First-principles data

LiBr, neutral Br vacancy, rock-salt, charge 0, unpaired electrons: 1 / CCSD(T) embedded in RPA+ (remark: this method missed its lab check) / E_f relative to half a free Br2 molecule: 4.82 eV